First-principles data

| formula | case | method | remark | result |
|---|---|---|---|---|
| Si(110), with one H on each top Si atom | bis(cyclopentadienyl)ruthenium adsorbed, 1.25 nm² cell | transition-state theory on rev-vdW-DF2//r2SCAN+rVV10 | not checked against measurements | log10 of the rate constant of molecular desorption in s⁻¹ (150 °C) 12.5 |
| clean Cu(111) surface | bis(ethylcyclopentadienyl)ruthenium adsorbed on a full inhibitor layer of octylphosphonic acid (bound by OctPO3H2 → PC8H18O3* + ½ H2; 5.4 per nm²), 1.48 nm² supercell | transition-state theory on optB88-vdW//r2SCAN+rVV10 | not checked against measurements; with estimated vibrations | log10 of the rate constant of molecular desorption in s⁻¹ (150 °C) 12.0 |
| amorphous SiO₂ surface with an OH density of 4.1 nm⁻² | bis(1-dimethylamino-2-propoxo)nickel adsorbed on a full inhibitor layer of (dimethylamino)trimethylsilane (bound by SiMe3(NMe2) + H* → SiC3H9* + C2H7N; 2.8 per nm²), 1.45 nm² supercell | transition-state theory on HSE06-D3(BJ)//r2SCAN+rVV10 | not checked against measurements; crowded by its periodic images; one patch of a glass that a learned potential made; the slab has a lower form; with estimated vibrations | log10 of the rate constant of molecular desorption in s⁻¹ (150 °C) 12.2 |
| TiN (100), bare | Mo(CO)6 adsorbed on a full inhibitor layer of hexafluoroacetylacetone (enol) (bound by Hhfac → C5HO2F6* + ½ H2; 2.8 per nm²), 1.78 nm² supercell | transition-state theory on optB88-vdW//r2SCAN+rVV10 | not checked against measurements; its electronic state is in doubt; with estimated vibrations | log10 of the rate constant of molecular desorption in s⁻¹ (150 °C) 11.3; log10 of the rate constant of molecular desorption in s⁻¹ (250 °C) 12.3; log10 of the rate constant of molecular desorption in s⁻¹ (350 °C) 13.0 |